Computed values

Formula	Symmetry	Functional	Remark	Energy of formation [eV/atom]
GeSi4C5	R3m	DFT-LDA	doubtful: it includes the strain energy of another functional's geometry	0.48
Sn2GeSi	R3m, #160	DFT (PBE)	doubtful: it includes the strain energy of another functional's geometry	0.19